Simulation summary

| Crystal | Space group | Method | DOS within ~0.4 eV of EF [states/eV per atom] | Spin polarization P close to the Fermi level [%] | Maximum spin magnetic moment on a single atom [μB] |
|---|---|---|---|---|---|
| HfVS4 | P-3m1, no. 164 | HSE06+D3(BJ) | 0.053 | 68.96 | 1.193 |